* wurtzite Al0.67Sc0.33N with B on 8.33% of the cation sites, (0001) film at -2% biaxial strain, one quasi-random Al28Sc16B4N48 cell, uniform polarization reversal through the layered hexagonal structure: r²SCAN+rVV10 half of the polarisation reversal 2P_s along the c-axis 111.8 μC/cm2, average anion displacement during polarization switching, measured against the cations 1.038 Å, average dynamical charge per anion along the switching path -2.97 e
* wurtzite AlN with 8.33% Sc on the cation sublattice, zero stress, single Al44Sc4N48 SQS, homogeneous polarization switching via the nonpolar h-BN-like phase: r2SCAN meta-GGA half of the polarisation reversal 2P_s along the c-axis 129.2 μC/cm2
* wurtzite GaN with 41.7% Sc on the cation sublattice, (0001) film with εxx = εyy = -1% in the film plane, one Ga28Sc20N48 SQS supercell, all dipoles reversed together via the layered hexagonal structure: r²SCAN+rVV10 half of the polarisation reversal 2P_s along the c-axis 117.1 μC/cm2, average anion displacement during polarization switching, measured against the cations 1.211 Å, average dynamical charge per anion along the switching path -2.99 e
* wurtzite AlN with 16.7% B on the cation sublattice, (0001) film with εxx = εyy = -3% in the film plane, one Al40B8N48 SQS supercell, all dipoles reversed together via the layered hexagonal structure: r2SCAN meta-GGA half of the polarisation reversal 2P_s along the c-axis 155.6 μC/cm2